{"compound": "4H hexagonal DyAlO3", "system": "stress-free", "method": "GGA-PBEsol", "remark": "not checked against measurements; the 4H hexagonal cell's phonons weren't tested", "energy relative to the perovskite phase [meV per formula unit]": 564.0}
{"compound": "splitting of MoH(CO)3* into co-products MoH(CO)2* and CO* on the (110) face of molybdenum", "method": "RPBE//rev-vdW-DF2", "remark": "this method puts whole depositions too far uphill", "reaction energy (each species adsorbed separately) [eV]": -0.38}
{"compound": "Nb adatom on free-standing 1L 1H-WSe2 with one V_W point defect", "system": "landing site when arriving from above", "method": "r2SCAN+rVV10", "remark": "this method missed its lab check", "height above the sheet's mid-plane [Å]": 2.46}
{"compound": "a free-standing (111) film of 2 cation layers cut from polar orthorhombic (Pca21) Hf0.5Zr0.5O2", "system": "polar axis c, Hf and Zr in alternate planes, with 4 H2O taken up on each face and 1 × (H⁺ taken off on the positive face and H⁺ added on the negative face) per 45 Å² cell", "method": "r2SCAN+rVV10", "remark": "the same calculation in HSE06 missed its lab check; some molecules are loosely bound and turn easily; sensitive to the arrangement of H; the k-mesh can miss a band edge", "ionisation energy (from the bulk band edge, polarization's positive face) [eV]": 6.17, "ionisation energy (from the bulk band edge, polarization's negative face) [eV]": 5.14}